We ran r²SCAN with HSE06 band edges on Pm on Ca's site in Ca2Sb2O7 (Imma) (site 4c at 0.25 0.25 0.25) (remark: 4f levels left out) and found that its ε(+1/0) − Ev is 3.76 eV and its Ec − ε(+1/0) is 0.02 eV.